Simulation summary

Ag (silver) (Fm-3m, #225), freestanding 0.71-nm-thick (111)-oriented thin film, 3-atomic-layer slab, ordered N adsorption on the top side at a coverage of 6.9 × 10¹⁴ atoms/cm² by RPBE on rescaled r²SCAN geometries (remark: this method missed its lab check on elements' work functions) → electron work function W, mean of the top and bottom sides 5.06 eV
Br/Mo(211) with 1.0 Br atoms nm⁻² adsorbed on the originally clean surface, 0.97 nm² supercell by RPBE//r²SCAN+rVV10 (remark: r2SCAN+rVV10 missed its lab check on level shifts; r2SCAN+rVV10's magnetism here may be an artefact) → φ 4.11 eV, work function change relative to the unmodified surface 0.18 eV
CoSi (P213), free-standing 3.07 nm thick (100) film, 56 atomic layers, both faces Co/Si-terminated and cut 1.32 Å above the next Co/Si layer by PBEsol on rescaled r²SCAN geometries (remark: this method missed its lab check on elements' work functions) → electron work function 4.75 eV
initially bare Pd(111), after adsorbing 3.8 O per nm², 0.79 nm² cell by RPBE//r²SCAN+rVV10 (remark: its electronic state is in doubt; r2SCAN+rVV10 missed its lab check on level shifts; r2SCAN+rVV10's magnetism here may be an artefact) → φ 5.50 eV, work function change relative to the unmodified surface 0.47 eV